First-principles data

compound & case & method & remark & result \\
\hline
V_O–H pair near the Al$_{2}$O$_{3}$/GaN(0001) heterointerface & 2.7 Å inside the a-Al$_{2}$O$_{3}$ layer, measured from interface 1 with the Ga-face (0001) of GaN & r²SCAN & one site in one model; includes a wider rearrangement of the stack; a lower structure may be missing; the passivant doesn't stay bonded at the defect; its depth differs with its charge; not checked against measurements & binding energy with respect to free atomic hydrogen (positive if favorable) for a Fermi level at the GaN valence band edge 2.87 eV; binding energy relative to an isolated H atom with the Fermi level at midgap of GaN (positive = bound) 1.69 eV \\
O on N's site with added H near the interface of Al2O3 on Al0.25Ga0.75N(0001) & 3.6 Å into the Al0.25Ga0.75N from interface 1, the Ga face, (0001), of Al0.25Ga0.75N against Al2O3 & HISS & one site in one model; not checked against measurements & energy required to remove the H atom to a free neutral atom at fixed defect charge 0 2.38 eV; binding energy with respect to free atomic hydrogen (positive if favorable) for a Fermi level at the Al$_{0.25}$Ga$_{0.75}$N valence band edge 3.24 eV; binding energy relative to an isolated H atom with the Fermi level at midgap of Al$_{0.25}$Ga$_{0.75}$N (positive = bound) 0.95 eV; H binding energy relative to the gas-phase atom (positive when bound, electron chemical potential at the Al$_{0.25}$Ga$_{0.75}$N CBM) 1.81 eV \\
V_O + H near the interface of a-Hf$_{0.5}$Zr$_{0.5}$O$_{2}$ on a-SiO$_{2}$ & distance from interface 1 into the amorphous Hf$_{0.5}$Zr$_{0.5}$O$_{2}$: 0.3 Å & r²SCAN & one site in one model; a lower structure may be missing; not checked against measurements & binding energy with respect to atomic H (positive = exothermic binding) at E$_{F}$ = E$_{V}$ + E$_{g}$/2 of amorphous Hf$_{0.5}$Zr$_{0.5}$O$_{2}$ 2.97 eV \\
Si-site P complexed with H in the vicinity of the Si(001)–SiO$_{2}$ interface & in the silicon, 3.7 Å away from interface 1 & HSE & one site in one model; its depth differs with its charge; not checked against measurements & hydrogen binding energy referenced to the free atom for a Fermi level at the silicon valence band edge (positive when bound) 1.21 eV \\
O-centered Hf₂O dangling bond near the monolayer WS$_{2}$–amorphous HfO$_{2}$ interface after H addition & distance from interface 1 into the amorphous HfO$_{2}$: 1.2 Å & r2SCAN+rVV10 & one site in one model; a lower structure may be missing; not checked against measurements & ΔE$_{b}$ (positive if bound) vs. a free H atom, E$_{F}$ = E$_{v}$ of monolayer WS$_{2}$ 4.51 eV; passivation energy relative to a free H atom (positive for binding), mid-gap Fermi level of monolayer WS$_{2}$ 3.66 eV; binding energy relative to a free H atom, positive if bound, Fermi level at the conduction-band bottom of 1L WS$_{2}$ 2.80 eV \\
V_O + H near the interface of a-HfO$_{2}$ on a-InGaZnO$_{4}$ & distance from interface 2 into the amorphous InGaZnO$_{4}$: 2.0 Å & HSE & one site in one model; a nearby site is lower; a lower state of another sort isn't counted; a lower structure may be missing; the passivant doesn't stay bonded at the defect; includes a wider rearrangement of the stack; its depth differs with its charge; not checked against measurements & binding energy of H relative to a free H atom (positive if bound), Fermi level at the VBM of amorphous InGaZnO$_{4}$ 5.37 eV; binding energy with respect to atomic H (positive = exothermic binding) at E$_{F}$ = E$_{V}$ + E$_{g}$/2 of amorphous InGaZnO$_{4}$ 4.06 eV; binding energy of H relative to a free H atom (positive if bound), Fermi level at the CBM of amorphous InGaZnO$_{4}$ 2.75 eV \\
Si dangling bond (backed by two Si and one O) with added H near the interface of Al-doped HfO2/SiO2 on Si(001) & d = 0.6 Å into Si, interface 1: upper Si(001)/SiO$_{2}$ & HSE & one site in one model; a lower structure may be missing; this method missed its lab check & energy required to remove the H atom to a free neutral atom at fixed defect charge 0 3.64 eV; hydrogen binding energy referenced to the free atom for a Fermi level at the silicon valence band edge (positive when bound) 3.34 eV; H detachment energy to a free atom (electron chemical potential at Si midgap, positive if bound) 3.64 eV; hydrogen binding energy referenced to the free atom for a Fermi level at the silicon conduction band edge (positive when bound) 3.64 eV \\
As on Ga's site with added H near the interface of Al2O3 on As-terminated In0.5Ga0.5As(001) & 5.5 Å beneath the top (001) surface of In$_{0.5}$Ga$_{0.5}$As, As-terminated, in contact with Al$_{2}$O$_{3}$, interface 1 & HSE & one site in one model; not checked against measurements & energy required to remove the H atom to a free neutral atom at fixed defect charge 0 1.63 eV \\
near-interface Ga dangling bond (three N neighbours) with an extra H, Al$_{2}$SiO$_{5}$ on GaN(0001) & 0.8 Å from the Al$_{2}$SiO$_{5}$/Ga-face GaN(0001) interface (interface 1), on the GaN side & HSE & one site in one model; a lower structure may be missing; not checked against measurements & binding energy relative to an isolated H atom with the Fermi level at midgap of GaN (positive = bound) 1.80 eV; H binding energy relative to the gas-phase atom (positive when bound, electron chemical potential at the GaN CBM) 3.11 eV \\
near-interface O vacancy plus H at the 4H-SiC(0001)/Al$_{2}$O$_{3}$ interface & 0.8 Å from interface 1 on the amorphous Al$_{2}$O$_{3}$ side, Si-face (0001) 4H-SiC/Al$_{2}$O$_{3}$ interface & r²SCAN & one site in one model; includes a wider rearrangement of the stack; not checked against measurements & energy required to remove the H atom to a free neutral atom at fixed defect charge 0 1.69 eV; energy required to remove the H atom to a free neutral atom at fixed defect charge -1 3.91 eV; E$_{bind}$(H) (isolated-atom reference, exothermic positive, E$_{F}$ at midgap of 4H-SiC) 3.26 eV; H binding energy E$_{b}$ (free-atom reference, positive if bound, E$_{F}$ at the 4H-SiC CBM) 2.27 eV \\
selenium vacancy with an added hydrogen atom near the interface of amorphous Al$_{2}$O$_{3}$ on monolayer WSe$_{2}$ & distance to interface 1 = 1.6 Å, in 1L-WSe$_{2}$ & HSE06+D3(BJ) & one site in one model; includes a wider rearrangement of the stack; the passivant doesn't stay bonded at the defect; the defect moves or rebonds away from this site; its depth differs with its charge; not checked against measurements & energy required to remove the H atom to a free neutral atom at fixed defect charge 0 2.75 eV; ΔE$_{b}$ (positive if bound) vs. a free H atom, E$_{F}$ = E$_{v}$ of monolayer WSe$_{2}$ 3.74 eV; passivation energy relative to a free H atom (positive for binding), mid-gap Fermi level of monolayer WSe$_{2}$ 2.87 eV \\
O-vacancy center plus extra H in the near-interface region of the Si$_{4}$O$_{5}$N$_{2}$/Si(001) structure & in the silicon, 0.6 Å away from interface 2 & HSE & one site in one model; a nearby site is lower; a lower state of another sort isn't counted; not checked against measurements & energy required to remove the H atom to a free neutral atom at fixed defect charge 0 1.74 eV; hydrogen binding energy referenced to the free atom for a Fermi level at the silicon valence band edge (positive when bound) 2.35 eV; H detachment energy to a free atom (electron chemical potential at Si midgap, positive if bound) 1.79 eV; hydrogen binding energy referenced to the free atom for a Fermi level at the silicon conduction band edge (positive when bound) 1.84 eV \\
N on C's site with added H near the interface of nitrided SiO2 on the polar faces of 4H-SiC & 4H-SiC (0001) Si-face/SiO$_{2}$ after nitridation, interface 1, 1.4 Å into the 4H-SiC & HSE & one site in one model; not checked against measurements & energy required to remove the H atom to a free neutral atom at fixed defect charge 0 2.33 eV; energy required to remove the H atom to a free neutral atom at fixed defect charge -1 2.02 eV; H binding energy E$_{b}$ (free-atom reference, positive if bound, E$_{F}$ at the 4H-SiC CBM) 2.07 eV \\
C on O's site with added H near the interface of amorphous Al2O3 on β-Ga2O3(-201) & β-Ga$_{2}$O$_{3}$, d = 3.4 Å from interface 1 & HISS & one site in one model; not checked against measurements & energy required to remove the H atom to a free neutral atom at fixed defect charge +2 2.82 eV; energy required to remove the H atom to a free neutral atom at fixed defect charge +1 3.67 eV; energy required to remove the H atom to a free neutral atom at fixed defect charge 0 3.94 eV; energy required to remove the H atom to a free neutral atom at fixed defect charge -1 4.15 eV; binding energy (positive if bound) relative to a free H atom (Fermi level at the CBM of β-Ga2O3) 3.79 eV \\
V_O + H near the interface of a-SiO$_{2}$ on a-InGaZnO$_{4}$ & distance from interface 2 into the amorphous SiO$_{2}$: 1.5 Å & r²SCAN & one site in one model; includes a wider rearrangement of the stack; an unsure charge correction; the passivant doesn't stay bonded at the defect; not checked against measurements & binding energy of H relative to a free H atom (positive if bound), Fermi level at the VBM of amorphous InGaZnO$_{4}$ 4.78 eV; binding energy with respect to atomic H (positive = exothermic binding) at E$_{F}$ = E$_{V}$ + E$_{g}$/2 of amorphous InGaZnO$_{4}$ 4.02 eV; binding energy of H relative to a free H atom (positive if bound), Fermi level at the CBM of amorphous InGaZnO$_{4}$ 3.27 eV \\
V_S–H complex near the a-HfO$_{2}$/1L-MoS$_{2}$ interface & distance to interface 1 = 1.5 Å, in 1L-MoS$_{2}$ & HSE06+D3(BJ) & one site in one model; a nearby site is lower; a lower state of another sort isn't counted; a broken-symmetry spin state; the passivant doesn't stay bonded at the defect; its depth differs with its charge; not checked against measurements & energy required to remove the H atom to a free neutral atom at fixed defect charge -1 3.35 eV \\
V_O + H near the interface of a-La$_{2}$O$_{3}$ on a-SiO$_{2}$ & distance from interface 1 into the amorphous La$_{2}$O$_{3}$: 0.5 Å & HISS & one site in one model; includes a wider rearrangement of the stack; not checked against measurements & energy required to remove the H atom to a free neutral atom at fixed defect charge 0 1.74 eV; binding energy of H relative to a free H atom (positive if bound), Fermi level at the CBM of amorphous La$_{2}$O$_{3}$ 3.52 eV \\
an O vacancy with added H near the interface of amorphous ZrO2 on amorphous Al2O3 & 5.4 Å into the amorphous ZrO2 from interface 1 & r²SCAN & one site in one model; not checked against measurements & energy required to remove the H atom to a free neutral atom at fixed defect charge +1 3.42 eV \\
arsenic dangling bond with two Ga neighbours and one Al neighbour plus an added H atom, near an Al$_{2}$O$_{3}$/GaAs(001) (As-terminated) interface & 1.0 Å from interface 2 on the GaAs side, bottom As-terminated GaAs(001) surface in contact with Al$_{2}$O$_{3}$ & r²SCAN & one site in one model; a lower structure may be missing; a nearby site is lower; a lower state of another sort isn't counted; not checked against measurements & energy required to remove the H atom to a free neutral atom at fixed defect charge +1 1.02 eV \\
an N dangling bond (backed by two Al and one Ga) with added H near the interface of Si3N4 on the polar faces of Al0.25Ga0.75N & 1.0 Å into the Al0.25Ga0.75N from interface 2, the N face, (000-1), of Al0.25Ga0.75N against Si3N4 & r²SCAN & one site in one model; a lower structure may be missing; not checked against measurements & energy required to remove the H atom to a free neutral atom at fixed defect charge 0 4.74 eV; binding energy with respect to free atomic hydrogen (positive if favorable) for a Fermi level at the Al$_{0.25}$Ga$_{0.75}$N valence band edge 4.74 eV; binding energy relative to an isolated H atom with the Fermi level at midgap of Al$_{0.25}$Ga$_{0.75}$N (positive = bound) 4.25 eV; H binding energy relative to the gas-phase atom (positive when bound, electron chemical potential at the Al$_{0.25}$Ga$_{0.75}$N CBM) 2.80 eV \\
Sn on Ga's site with added H near the interface of amorphous SiO2 on β-Ga2O3(-201) & β-Ga$_{2}$O$_{3}$, d = 2.6 Å from interface 1 & r²SCAN & one site in one model; not checked against measurements & binding energy (positive if bound) relative to a free H atom (Fermi level at the VBM of β-Ga2O3) 4.24 eV; binding energy (positive if bound) relative to a free H atom (Fermi level at mid-gap of β-Ga2O3) 2.73 eV \\
C substituting for O, with H added, near the a-HfO$_{2}$/a-In$_{3}$GaZn$_{2}$O$_{8}$ interface & distance from interface 1 into the amorphous In$_{3}$GaZn$_{2}$O$_{8}$: 2.5 Å & r²SCAN & one site in one model; not checked against measurements & energy required to remove the H atom to a free neutral atom at fixed defect charge -1 4.03 eV \\
N on Si's site with added H near the interface of pseudomorphic Si0.75Ge0.25 on Si(001) & 7.9 angstroms inside the Si$_{0.75}$Ge$_{0.25}$ from interface 1 & HISS & one site in one model; not checked against measurements & energy required to remove the H atom to a free neutral atom at fixed defect charge +1 2.35 eV; energy required to remove the H atom to a free neutral atom at fixed defect charge -1 2.13 eV \\
V_O with added H near the a-HfO$_{2}$/a-SiO$_{2}$ interface (model 2) & distance from interface 1 into the amorphous HfO$_{2}$: 1.0 Å & HSE & one site in one model; not checked against measurements & energy required to remove the H atom to a free neutral atom at fixed defect charge +1 3.75 eV; binding energy of H relative to a free H atom (positive if bound), Fermi level at the CBM of amorphous HfO$_{2}$ 2.06 eV \\
near-interface V_O–H complex for Hf$_{0.5}$Zr$_{0.5}$O$_{2}$/SiO$_{2}$ on Si(001) & d = 0.1 Å into a-Hf$_{0.5}$Zr$_{0.5}$O$_{2}$ from the first SiO$_{2}$/Hf$_{0.5}$Zr$_{0.5}$O$_{2}$ interface (interface 2) & HISS & one site in one model; the defect moves or rebonds away from this site; includes a wider rearrangement of the stack; not checked against measurements & energy required to remove the H atom to a free neutral atom at fixed defect charge +1 2.36 eV \\
Ca on Ga's site with added H near the interface of Si3N4 on the polar faces of GaN & 3.0 Å from the Si$_{3}$N$_{4}$/Ga-face GaN(0001) interface (interface 1), on the GaN side & HISS & one site in one model; its depth differs with its charge; not checked against measurements & energy required to remove the H atom to a free neutral atom at fixed defect charge 0 4.79 eV; binding energy with respect to free atomic hydrogen (positive if favorable) for a Fermi level at the GaN valence band edge 4.79 eV; binding energy relative to an isolated H atom with the Fermi level at midgap of GaN (positive = bound) 3.77 eV; H binding energy relative to the gas-phase atom (positive when bound, electron chemical potential at the GaN CBM) 1.74 eV \\
N vacancy complexed with H near the interface of coherently strained Al$_{0.25}$Ga$_{0.75}$N on GaN(0001) & 1.6 Å into the Al0.25Ga0.75N from interface 2, the N face, (000-1), of GaN against Al0.25Ga0.75N & HISS & one site in one model; not checked against measurements & energy required to remove the H atom to a free neutral atom at fixed defect charge +1 1.44 eV; energy required to remove the H atom to a free neutral atom at fixed defect charge 0 2.58 eV; H binding energy relative to the gas-phase atom (positive when bound, electron chemical potential at the GaN CBM) 2.30 eV \\
N substituting for O, with H added, near the a-HfO$_{2}$/a-In$_{2}$O$_{3}$ interface & distance from interface 1 into the amorphous In$_{2}$O$_{3}$: 0.6 Å & HSE & one site in one model; not checked against measurements & energy required to remove the H atom to a free neutral atom at fixed defect charge 0 4.59 eV \\